Calculated properties

According to r²SCAN+rVV10, KCuS in R32 has a volume of 25.1 Å³ per atom.
At the r2SCAN level, Ni1 Pd1 Si1 in Pnma, no. 62 shows a shear modulus of 65 GPa and a Young's modulus of 177 GPa.